Calculated properties

The reaction O-H* + MoCl5 → O-MoCl4* + HCl at a full inhibitor layer of trimethoxy(propyl)silane (bound by Si(nPr)(OMe)3 + H* → SiC5H13O2* + CH4O; 2.0 per nm²) on W native oxide, modeled as a-WO3 with 4.1 OH/nm² (in-plane cell area 1.46 nm², pressure of the gas 10 Pa) was studied in transition-state theory on r²SCAN+rVV10 (remark: not checked against measurements; a surface atom is drawn up, over an unknown barrier; one patch of a glass that a learned potential made; with estimated vibrations), where its Ea for desorption of the gaseous product (Arrhenius, 400 °C) equals 0.58 eV, its log10 of the product desorption prefactor in s⁻¹ (400 °C) equals 14.7 and its log10[k_des(product) (s⁻¹)] at 400 °C equals 10.3.
The reaction O-H* + RuCp2 → O-Ru(C5H5)* + CpH (RuCp2 = bis(cyclopentadienyl)ruthenium) on dried amorphous SiO2 surface exposing strained Si sites (free OH density 1.4 nm⁻²) (in-plane cell area 1.45 nm², pressure of the gas 10 Pa) was studied in transition-state theory on HSE06-D3(BJ)//r²SCAN+rVV10 (remark: not checked against measurements; one patch of a glass that a learned potential made; the slab has a lower form), where its Ea for desorption of the gaseous product (Arrhenius, 250 °C) equals 1.36 eV and its log10[k_des(product) (s⁻¹)] at 250 °C equals 5.4.
The reaction Ru(PhEt)(Et-chd) → Ru(PhEt)* + Et-chd (Ru(PhEt)(Et-chd) = (1-ethyl-1,4-cyclohexadiene)(ethylbenzene)ruthenium) on amorphous InGaZnO4 with 6.9 OH per nm² (1.16 nm² cell, gas at 10 Pa) was studied in transition-state theory on rev-vdW-DF2//r²SCAN+rVV10 (remark: not checked against measurements; one patch of a glass that a learned potential made; the slab has a lower form; with estimated vibrations), where its Ea for desorption of the gaseous product (Arrhenius, 250 °C) equals 0.66 eV and its log10[k_des(product) (s⁻¹)] at 250 °C equals 8.0.
The reaction Ru(dmbd)(CO)3 → Ru(dmbd)(CO)2* + CO (Ru(dmbd)(CO)3 = tricarbonyl(2,3-dimethylbutadiene)ruthenium) on non-crystalline Al2O3 with an areal fluorine density of 7.2 atoms nm⁻² (in-plane cell area 1.11 nm², pressure of the gas 10 Pa) was studied in transition-state theory on ωB97M-V//r²SCAN+rVV10 (remark: not checked against measurements; one patch of a glass that a learned potential made; the slab has a lower form), where its Ea for desorption of the gaseous product (Arrhenius, 250 °C) equals 0.10 eV and its log10[k_des(product) (s⁻¹)] at 250 °C equals 13.0.